DFT results

[r²SCAN] ordered Ge0.25Si0.75O2 (#71), -1.5% (010) biaxial strain: directionally averaged hole effective mass (harmonic mean) = 1.256 m0, energy difference ΔE with respect to the unstrained lattice = 9.550 meV atom⁻¹, avg. in-plane stress (+ = tension) = -12.88 GPa
[GGA-PBEsol] TiNbGe2Si2 (#5): electronic DOS in a window of about ±0.2 eV centered on the Fermi energy = 0.285 states/eV per atom
[PBEsol+U] HfGeO4 (P-4m2): me* = 0.24 m0
[PET-MAD-S 1.6+D3(BJ) (machine-learned potential)] ZnSnO2 (Pmm2), at 4 GPa: average volume per atom = 14.5 Å³ per atom
[GGA-PBEsol] MgZn2O3 (#12), -1.5% (001) biaxial strain: longest center-to-vertex distance in the O coordination polyhedron = 2.128 Å, out-of-plane strain normal to (001) = 1.063 %
[mBJ] ordered Mg0.5Zn0.5Sc2O4 (#216): me* = 1.21 m0
[PET-OMAD-S+D3(BJ) (machine-learned potential)] ordered In0.25Ga0.25Al0.5Sb (#115), -2% [110] uniaxial strain: average volume per atom = 29.1 Å³ per atom
[PBE0@PBE] ordered Ga0.75Al0.25N (#6), -1% (001) biaxial strain: computed energy band gap = 4.23 eV; vs experiment: Ga0.75Al0.25N (alloy, amorphous): optical gap 4.1 eV (film, from transmission cutoff near 300 nm, UV-visible transmission)